Simulation summary

Within SOGGA, ordered Pd3Te0.25Se0.25S0.5 (Imm2) (remark: doubtful: it includes the strain energy of another functional's geometry) is found to have a mixing energy relative to Pd6SeS and Pd6TeS in the Amm2 structure of -1.846 meV atom⁻¹.